Calculated properties

m-HfO2, +3% equibiaxial strain in (100), other strain components zero by GGA-PBE (remark: doubtful) => ⟨dNN⟩ 2.107 Å, shortest Hf–neighbor distance in the first coordination shell 2.079 Å, longest Hf–neighbour distance in the first coordination sphere 2.422 Å
cubic Rb2Se, +2.4% equibiaxial strain in (110), other strain components zero by GGA-PBE => ⟨dNN⟩ 3.552 Å, shortest Rb–neighbor distance in the first coordination shell 3.552 Å, longest Rb–neighbour distance in the first coordination sphere 3.594 Å
MoReSe4, sheet, on the lattice of MoReS4 by GGA-PBE => ⟨dNN⟩ 2.516 Å, thickness d from the bottommost to the topmost atom 3.692 Å, average Se-site bond length (3 nearest neighbors) 2.535 Å
LaLuO3 (No. 156), under +6.75% shear between [0001] and [1-100] by GGA-PBE => ⟨dNN⟩ 2.256 Å, longest O–neighbour distance in the first coordination sphere 3.159 Å
SrZrTe6, sheet, -0.75% in-plane biaxial strain by GGA-PBEsol => ⟨dNN⟩ 3.053 Å, thickness d from the bottommost to the topmost atom 9.186 Å, shortest Zr–neighbor distance in the first coordination shell 2.960 Å, longest Zr–neighbour distance in the first coordination sphere 3.159 Å
MnHfPTe2, sheet by GGA-PBE => ⟨dNN⟩ 2.633 Å, thickness d from the bottommost to the topmost atom 6.477 Å, lattice parameter a 3.712 Å, lattice parameter b 6.485 Å, average Mn-site bond length (6 nearest neighbors) 2.658 Å
CdI2, sheet by GGA-PBE => ⟨dNN⟩ 3.031 Å, thickness d from the bottommost to the topmost atom 3.438 Å, lattice parameter a 4.324 Å, average Cd-site bond length (6 nearest neighbors) 3.031 Å
NbTi3Ge4 (No. 47), under +4.5% shear between [100] and [001] by GGA-PBEsol => ⟨dNN⟩ 2.546 Å, shortest Ti–neighbor distance in the first coordination shell 2.521 Å, longest Ti–neighbour distance in the first coordination sphere 3.003 Å
SrPtIn2 (Cmcm), +3% shear strain between [001] and [100] by GGA-PBE => ⟨dNN⟩ 2.895 Å, shortest In–neighbor distance in the first coordination shell 2.818 Å, longest In–neighbour distance in the first coordination sphere 3.660 Å
Bi2ScSbTe6, sheet by GGA-PBE => ⟨dNN⟩ 2.977 Å, thickness d from the bottommost to the topmost atom 7.441 Å, lattice parameter a 4.314 Å, lattice parameter b 7.551 Å, average Sc-site bond length (6 nearest neighbors) 2.985 Å
orthorhombic ZnGeN2 (No. 33), under +1.5% shear between [001] and [010] by GGA-PBEsol => ⟨dNN⟩ 1.899 Å, shortest N–neighbor distance in the first coordination shell 1.854 Å, longest N–neighbour distance in the first coordination sphere 2.038 Å
rhombohedral BaTiO3 (R3m), +3% biaxial strain in the (0001) plane, other dimensions held by GGA-PBE => ⟨dNN⟩ 2.053 Å, shortest O–neighbor distance in the first coordination shell 1.861 Å, longest O–neighbour distance in the first coordination sphere 1.861 Å
Mo3ReS8 (No. 25), -3% equibiaxial strain in (010), other strain components zero by r²SCAN+D3(BJ) => ⟨dNN⟩ 2.377 Å, shortest Mo–neighbor distance in the first coordination shell 2.379 Å, longest Mo–neighbour distance in the first coordination sphere 2.419 Å
MgSnO2 (No. 25), at the lattice parameters of CdSnO2 by PBE+D3(BJ) => ⟨dNN⟩ 2.083 Å, average Mg-site bond length (4 nearest neighbors) 2.030 Å
α-Bi2O3 (No. 14), +3% equibiaxial strain in (010), other strain components zero by r2SCAN meta-GGA => ⟨dNN⟩ 2.152 Å, shortest O–neighbor distance in the first coordination shell 2.131 Å, longest O–neighbour distance in the first coordination sphere 2.733 Å
RuCo (No. 166), under +1.12% shear between [11-20] and [0001] by GGA-PBEsol (remark: not the ground state) => ⟨dNN⟩ 2.533 Å, shortest Ru–neighbor distance in the first coordination shell 2.533 Å, longest Ru–neighbour distance in the first coordination sphere 2.581 Å
In3GaAl3P7 (No. 8), at the lattice parameters of In3GaAl3As7 by GGA-PBEsol => ⟨dNN⟩ 2.497 Å, average P-site bond length (4 nearest neighbors) 2.536 Å
Pt3Cd3Pb2 (Pmm2), on the lattice of Pt3Cd3Sn2 by GGA-PBEsol => ⟨dNN⟩ 2.791 Å, mean first-shell distance ⟨R⟩ for the Pb site 3.061 Å
TaRhSe4, sheet by GGA-PBEsol => ⟨dNN⟩ 2.494 Å, thickness d from the bottommost to the topmost atom 3.589 Å, lattice parameter a 3.510 Å, lattice parameter b 11.66 Å, average Se-site bond length (3 nearest neighbors) 2.535 Å
Cu6AlGe (Pmm2), +2% biaxial strain in the (100) plane, other dimensions held by GGA-PBEsol => ⟨dNN⟩ 2.573 Å, shortest Cu–neighbor distance in the first coordination shell 2.566 Å, longest Cu–neighbour distance in the first coordination sphere 2.679 Å
CoNiGeSi (No. 4), -1.5% equibiaxial strain in (100), other strain components zero by GGA-PBE => ⟨dNN⟩ 2.347 Å, shortest Ge–neighbor distance in the first coordination shell 2.399 Å, longest Ge–neighbour distance in the first coordination sphere 2.869 Å
Au3In2 (No. 164), +2% equibiaxial strain in (0001), other strain components zero by GGA-PBE => ⟨dNN⟩ 2.858 Å, shortest In–neighbor distance in the first coordination shell 2.826 Å, longest In–neighbour distance in the first coordination sphere 3.493 Å
NbMnPb (P-62m), on the lattice of NbMnGe by GGA-PBEsol => ⟨dNN⟩ 2.486 Å, average Pb-site bond length (9 nearest neighbors) 2.540 Å
ordered CdSe0.2Te0.8 (No. 139), +2% strain along [110], no Poisson relaxation by GGA-PBEsol => ⟨dNN⟩ 2.901 Å, shortest Cd–neighbor distance in the first coordination shell 2.800 Å, longest Cd–neighbour distance in the first coordination sphere 3.097 Å